Computed values

1. LaPuO2I2 (P4mm): r2SCAN+rVV10 exfoliation energy 16.6 meV/Å², exfoliation energy 46 meV/atom, layer step in vacuum level 0.23 eV
2. PuI2Cl (Immm): r2SCAN+rVV10 exfoliation energy 11.3 meV/Å², exfoliation energy 69 meV/atom, layer ionisation energy 5.98 eV
3. Ba₂IrGe (R3m): r2SCAN+rVV10 exfoliation energy 35.1 meV/Å², exfoliation energy 144 meV/atom, layer states at Fermi level 1.10 per eV per atom, layer work function 2.72 eV, layer net moment 0.81 μB per formula unit
4. ZrTeSeS (P2₁/m): r2SCAN+rVV10 exfoliation energy 21.9 meV/Å², exfoliation energy 56 meV/atom, layer ionisation energy 4.99 eV